DFT results

ordered Cd0.5Hg0.5S0.25Te0.75 (010) surface in Cm, slab thickness = 6.7 Å by GGA-PBEsol → surface energy σ 0.2 J m⁻²
Nb6Mo5Ru (001) surface in Immm, slab thickness = 13.5 Å by r²SCAN → surface energy σ 2.9 J m⁻²
La3Co in Pnma, (001) surface, 16.2 Å film by GGA-PBEsol → vacuum work function 2.6 eV
MnTeMoO6 in P21212 by r²SCAN+rVV10 (remark: not the ground state) → maximum local spin moment 4.337 Bohr magnetons
Sr3LaTa2Fe2O12 in P1, F substituting for O (site 3 of 12), 8.33% F by r²SCAN+rVV10 → electronic DOS in a window of about ±0.4 eV centered on the Fermi energy 0.066 states/eV per atom, spin polarisation of the electronic states near the Fermi level -100 %, cell spin magnetic moment 8 Bohr magnetons, maximum local spin moment 3.557 Bohr magnetons
WMoNbC3 in Pm by GGA-PBEsol (remark: doubtful: it relaxed to a cell whose proportions differ from the given one's by over 8%) → mean atomic volume 11 Å³/atom
Rb2Li2ThO4 in C2/m, S replacing O (S_O) (4-fold site), 1/16 substitution by SevenNet-l3i5 (machine-learned potential) → ΔE_sub 2.0 eV
Mg6Pt5Au in P2/m by r²SCAN → electronic DOS in a window of about ±0.4 eV centered on the Fermi energy 0.227 states/eV per atom
16H polytype of CdI2 in P63mc, free-standing 2D crystal, 1-layer slab by HSE06+D3 → energy of cleavage 0.1 J m⁻²
SnSCNF in Pnma by r²SCAN+rVV10 → mean atomic volume 19 Å³/atom
SiBi3O7 in P63 by GGA-PBEsol → electronic DOS in a window of about ±0.4 eV centered on the Fermi energy 0.404 states/eV per atom
RbK2NbO4 in I-42m, (100) surface, 5.9 Å film by HISS → calculated bandgap 5.2 eV
TiNiSnS3, free-standing 2D crystal by optB86b-vdW → vacuum work function 4.1 eV
Ni2Zn2Ge (10-10) surface in P-3m1, slab thickness = 6.8 Å by r²SCAN → surface energy σ 1.7 J m⁻²
RuRh3 in Pm-3m, (311) surface, 9.1 Å film by optB88-vdW → electronic DOS in a window of about ±0.2 eV centered on the Fermi energy 1.524 states/eV per atom
Hf2NbVN4 in P3m1, C substituting for N (next to 3 Nb and 3 V), 1 in 16 by r²SCAN → electronic DOS in a window of about ±0.4 eV centered on the Fermi energy 0.343 states/eV per atom